Ga$_{2}$In$_{2}$O$_{8}$Sn (C2/m), neutral antisite tin on the gallium sublattice (Sn$_{Ga}$), 39-atom supercell, elemental reference states | MACE-MPA-0 (machine-learned potential) (remark: doubtful: it relaxed to a cell whose proportions differ from the given one's by over 8%) | ΔE$_{f}$: 0.21 eV
La$_{2}$P$_{2}$Pd$_{5}$ (P4/mmm), neutral interstitial carbon (C$_{i}$), 36-atom supercell, elemental reference states | optB88-vdW (remark: doubtful: it includes the strain energy of another functional's geometry) | ΔE$_{f}$: 2.06 eV
Fe$_{4}$Mo (I4/m), neutral missing molybdenum atom (V$_{Mo}$), Mo-rich environment, 25 atoms per supercell | r2SCAN meta-GGA (remark: doubtful: it includes the strain energy of another functional's geometry) | ΔE$_{f}$: 2.03 eV
Al$_{5}$As$_{5}$InSb (Cm), neutral missing arsenic atom (V$_{As}$) (site 2 of 5), 36-atom supercell, elemental reference states | PET-OMat-S (machine-learned potential) | ΔE$_{f}$: 3.12 eV
CaCuIn$_{4}$ (P2$_{1}$/m), neutral antisite indium on the copper sublattice (In$_{Cu}$), 24-atom supercell, elemental reference states | SevenNet-0 (machine-learned potential) | ΔE$_{f}$: 0.51 eV
C$_{5}$HfNb$_{2}$Ti$_{2}$ (R3m), neutral antisite niobium on the titanium sublattice (Nb$_{Ti}$) (site 2 of 2), 40-atom supercell, elemental reference states | OFR2 (remark: doubtful: it includes the strain energy of another functional's geometry) | ΔE$_{f}$: 0.48 eV
Al$_{2}$B$_{6}$Sc (P6/mmm), neutral antisite aluminum on the boron sublattice (Al$_{B}$), 54-atom supercell, elemental reference states | r²SCAN+D3(BJ) | ΔE$_{f}$: 4.24 eV
ordered In$_{0.25}$Al$_{0.75}$P (Pm), neutral interstitial hydrogen (H$_{i}$), 32-atom supercell, elemental reference states | WC (remark: doubtful: it includes the strain energy of another functional's geometry) | ΔE$_{f}$: 1.40 eV
HgSSeZn (Cm), neutral antisite sulfur on the selenium sublattice (S$_{Se}$) (site 3 of 3), 48-atom supercell, elemental reference states | r2SCAN meta-GGA | ΔE$_{f}$: -0.18 eV
orthorhombic NiSiTi, neutral missing titanium atom (V$_{Ti}$), 24-atom supercell, elemental reference states | MACE-MPA-0 (machine-learned potential) | ΔE$_{f}$: 3.26 eV
Cd$_{3}$Pb$_{3}$S$_{5}$Se (P1), neutral antisite cadmium on the lead sublattice (Cd$_{Pb}$) (site 2 of 3), 24-atom supercell, elemental reference states | r2SCAN meta-GGA | ΔE$_{f}$: 0.02 eV
Au$_{4}$Ga$_{3}$InSr$_{2}$ (P-4m2), neutral gold self-interstitial (Au$_{i}$), 30-atom supercell, elemental reference states | r²SCAN+SOC (remark: doubtful: it includes the strain energy of another functional's geometry) | ΔE$_{f}$: 0.80 eV
Se$_{6}$TiV$_{2}$, neutral missing selenium atom (Va$_{Se}$) (next to 2 Ti and 1 V) in a sheet, 27-atom supercell, elemental reference states | SevenNet-0 (machine-learned potential) | ΔE$_{f}$: 1.08 eV
Al$_{6}$AsSb$_{5}$ (Cm), neutral antisite arsenic on the aluminum sublattice (As$_{Al}$) (site 5 of 6), 48-atom supercell, elemental reference states | HSE06 hybrid DFT | ΔE$_{f}$: 1.83 eV
CaO$_{6}$PtRa$_{2}$ (Fm-3m), neutral missing calcium atom (V$_{Ca}$), 40-atom supercell, elemental reference states | r2SCAN meta-GGA | ΔE$_{f}$: 8.38 eV
zinc-blende InP (F-43m), neutral In vacancy, 32-atom cell, In-rich | r²SCAN+D3(BJ) (remark: doubtful: it includes the strain energy of another functional's geometry) | ΔE$_{f}$: 4.99 eV
Al$_{3}$GePd$_{3}$Pt (R3), neutral interstitial oxygen (O$_{i}$), 32-atom supercell, elemental reference states | HSE06 hybrid DFT (remark: doubtful: it includes the strain energy of another functional's geometry) | ΔE$_{f}$: -0.79 eV
BaO$_{8}$P$_{2}$Sc (P-3m1), neutral interstitial hydrogen (H$_{i}$), 36-atom supercell, elemental reference states | r2SCAN meta-GGA | ΔE$_{f}$: -2.73 eV
Ca5As4P4 (C2/m), neutral Li interstitial, 26-atom cell, from the pure elements | r2SCAN meta-GGA (remark: doubtful) | ΔE$_{f}$: 0.46 eV
C$_{3}$Hf$_{2}$NTa$_{2}$ (Pmmm), neutral missing tantalum atom (V$_{Ta}$), 32-atom supercell, elemental reference states | DFT (PBEsol) | ΔE$_{f}$: 4.43 eV
Cu2Te (C2/m), neutral Te-on-Cu antisite (11-fold site), 24-atom cell, Cu-rich | HSE06+D3(BJ) (remark: doubtful: it includes the strain energy of another functional's geometry) | ΔE$_{f}$: 2.09 eV
ordered Ta$_{0.625}$Nb$_{0.375}$C (P4/mmm), neutral missing carbon atom (V$_{C}$) (site 4 of 4), 32-atom supercell, elemental reference states | r²SCAN+SOC (remark: doubtful: it includes the strain energy of another functional's geometry) | ΔE$_{f}$: 0.81 eV
stillwellite-type lead borophosphate, neutral oxygen self-interstitial (O$_{i}$), 24-atom supercell, elemental reference states | DFT (PBEsol) | ΔE$_{f}$: 1.37 eV
As$_{3}$Ge$_{3}$La$_{10}$ (P31m), neutral interstitial hydrogen (H$_{i}$), 48-atom supercell, elemental reference states | PET-OMAD-S (machine-learned potential) | ΔE$_{f}$: -0.89 eV
MnTi3C2As2 (P3m1), neutral Ti vacancy (site 2 of 3), 32-atom cell, from the pure elements | DFT (PBEsol) | ΔE$_{f}$: 5.00 eV
U3Ru2NiAl3 (P31m), neutral H interstitial, 27-atom cell, from the pure elements | MACE-MPA-0 (machine-learned potential) | ΔE$_{f}$: -0.07 eV
Al$_{4}$Ga$_{3}$P$_{7}$ (R3), neutral antisite phosphorus on the gallium sublattice (P$_{Ga}$), 28-atom supercell, elemental reference states | r2SCAN meta-GGA | ΔE$_{f}$: 3.11 eV
FeO$_{8}$SbSr$_{4}$ (Cmmm), neutral missing oxygen atom (V$_{O}$) (next to 1 Fe), 28-atom supercell, elemental reference states | HSE06 hybrid DFT (remark: not the ground state; doubtful: it includes the strain energy of another functional's geometry) | ΔE$_{f}$: 4.73 eV
I$_{6}$Mg$_{2}$Mn, neutral missing iodine atom (V$_{I}$) in a sheet, 36-atom supercell, elemental reference states | optPBE-vdW (remark: doubtful: it includes the strain energy of another functional's geometry) | ΔE$_{f}$: 2.97 eV
AlNiPdRh (F-43m), neutral antisite palladium on the aluminum sublattice (Pd$_{Al}$), 32-atom supercell, elemental reference states | r2SCAN meta-GGA | ΔE$_{f}$: 2.47 eV
TiRuIrSn (I-4m2), neutral Ru-on-Sn antisite, 32-atom cell, from the pure elements | r2SCAN meta-GGA | ΔE$_{f}$: 1.22 eV
GaNbZn$_{2}$ (P4/mmm), neutral antisite gallium on the niobium sublattice (Ga$_{Nb}$), 32-atom supercell, elemental reference states | r2SCAN meta-GGA | ΔE$_{f}$: 2.80 eV